Computed values

## ScCo6Ge4Si2(10-11) surface in No. 191, 7.4 Å slab
PET-OMat-S (machine-learned potential) results
specific surface energy: 1.62 J/m^2

## Cd2HgS3(11-20) surface in No. 156, 8.3 Å slab
DFT (r2SCAN) results
specific surface energy: 0.37 J/m^2

## Ti2Al(10-10) surface in No. 189, 4.3 Å slab
DFT (PBEsol) results
specific surface energy: 1.85 J/m^2

## Sc3Ir2Cu(100) surface in No. 65, 6.8 Å slab
DFT-LDA results
remark: doubtful: it includes the strain energy of another functional's geometry
specific surface energy: 1.95 J/m^2

## VPt8(110) surface in No. 139, 17.6 Å slab
WC results
remark: doubtful: it includes the strain energy of another functional's geometry
specific surface energy: 2.22 J/m^2

## Ag2Te2Se in C2/m, (001) surface, 17.1 Å film
hybrid DFT (HSE06) results
remark: doubtful: it includes the strain energy of another functional's geometry
specific surface energy: 0.72 J/m^2

## NiNbO4(001) surface in No. 12, 6.1 Å slab
SevenNet-0 (machine-learned potential) results
specific surface energy: 0.64 J/m^2

## BaZnGe3(100) surface in No. 107, 9.4 Å slab
DFT (PBEsol) results
specific surface energy: 0.60 J/m^2

## SrPd2Ga(10-10) surface in No. 194, 11.3 Å slab
SevenNet-l3i5 (machine-learned potential) results
specific surface energy: 1.07 J/m^2

## Li2TlCl3(010) surface in No. 71, 12.8 Å slab
DFT-LDA results
remark: doubtful: it includes the strain energy of another functional's geometry
specific surface energy: 0.23 J/m^2

## PbSnPo2 in R-3m, (11-20) surface, 9.2 Å film
hybrid DFT (HSE06) results
specific surface energy: 0.18 J/m^2

## TiVInC(11-20) surface in No. 186, 7.6 Å slab
N12 results
remark: doubtful: it includes the strain energy of another functional's geometry
specific surface energy: 2.36 J/m^2

## In4AlP4Sb in Imm2, (100) surface, 8.4 Å film
DFT (PBEsol) results
specific surface energy: 0.63 J/m^2

## Sc3As2S in Immm, (010) surface, 8.0 Å film
DFT-LDA results
remark: doubtful: it includes the strain energy of another functional's geometry
specific surface energy: 0.88 J/m^2

## LaPtGe2(001) surface in No. 63, 6.6 Å slab
r2SCAN+SOC results
remark: doubtful: it includes the strain energy of another functional's geometry
specific surface energy: 1.08 J/m^2

## CdZnS2 in P-4m2, (100) surface, 9.8 Å film
DFT (r2SCAN) results
specific surface energy: 0.49 J/m^2